crystal	system	theory	remark	result
the aqueous cleavage of the Zr-O bond of ZrF3-OZr(OH)3 (a cluster model of ZrO2) by H3PO4	3 further explicit waters, etchant at 1 mol/L, a path on which the metal first binds the new group	ωB97M-V/SMD//B3LYP-D4	this method missed its lab check; includes the metal's uptake of water; the metal may hold too few waters; forms with a further bridge, which can be much lower, were left out	free energy of the Zr–O bond-forming transition state TS1 relative to the isolated reactants at 25 °C -89.6 kJ mol⁻¹; TS2 free energy referenced to the free reactants (H-transfer step, T = 25 °C) -117.5 kJ mol⁻¹; free-energy change at 25 °C on going from the isolated reactants to the third transition state (formation of the Zr-O bond) -115.4 kJ mol⁻¹
fluorinated ZnO(10-10) (wurtzite) with F at 11.9 per nm²	surface Zn atom (bonded to F and 2 O, and to Cl of the adsorbate; 1.0 Å below the adsorbate-free surface's top heavy atom) beside reacted SiCl4 (split into Cl3Si (on O) and Cl (on Zn)), coverage = 0.75/nm2	PBEsol ΔSCF on r2SCAN+rVV10 geometries	its lab check passed, but had no case like this; the surface is metastable, as it has a lower form; its calibration, in a metal, may not carry over; other products may be lower	Zn 2p3/2 binding energy (referenced to the vacuum level of the adsorbate-free surface, calibrated to one measured line) 1028.30 eV